a-InGaZnO (In:Ga:Zn = 2:1:2), O atom (bonded to 1 In, 1 Ga and 1 Zn; 2.95 Å from the defect) at interstitial H (charge -1; as H on metal; nearest metals Zn at 1.6 Å, In at 2.0 Å, Zn at 2.8 Å, Zn at 3.5 Å and Zn at 3.6 Å)
functional: LAK on r2SCAN geometries
remark: such values missed their lab check; a learned potential made the glass; usually not the lowest form at this charge
quadrupole coupling C_Q of ¹⁷O: 4.94 MHz

amorphous AlOF, reaction Al* + F* + HNMe2(g) → Al(NMe2)* + HF(g) at a top Al atom (originally bonded to 4 F and 2 O), in a rebuilt form of the surface, 1.39 nm² cell
functional: ωB97M-V//r2SCAN+rVV10
remark: not checked against measurements; one site of one small amorphous model
reaction energy of the ligand's uptake: 0.69 eV

cyclo[C(CCH)CHCHCHCH]* + * → cyclo[C(CCH)CCHCHCH]* + H* on IrAl(110) (Al/Ir-terminated)
functional: RPBE//rev-vdW-DF2
activation barrier from the adsorbed reactant: 0.50 eV

free-standing (101) slab of polar orthorhombic (Pca21) ZrO2 with 4 cation layers, 3 adsorbed H2O per face in a 37 Å² cell, negative face given 1 H⁺ taken from the positive face, polar direction c
functional: one-shot HSE06 on r2SCAN+rVV10 orbitals and geometries
remark: this method missed its lab check; sensitive to the arrangement of H; the k-mesh can miss a band edge
ionisation energy (from the bulk band edge, polarization's positive face): 6.30 eV
ionisation energy (from the bulk band edge, polarization's negative face): 6.66 eV